First-principles data

The reaction Hf* + 4 Htfac(g) → Hf vacancy holding 4 H + Hf(tfac)4(g) (tfac = trifluoroacetylacetonate) at a top Hf atom (originally bonded to 5 O) on bare amorphous HfO2 (1.19 nm² cell) was studied in RPBE//r²SCAN+rVV10 (remark: r2SCAN+rVV10 missed its lab check on which materials etch; one patch of a glass that a learned potential made), where its total reaction energy per atom removed equals -2.16 eV.

Within optB88-vdW//r²SCAN+rVV10, MoCl5 adsorbed on amorphous SiO2 with 4.1 Si-CH3 per nm² (1.45 nm² cell) (remark: not checked against measurements; one patch of a glass that a learned potential made; the slab may have a lower form) is found to have a molecular adsorption energy (negative if bound) of -0.71 eV.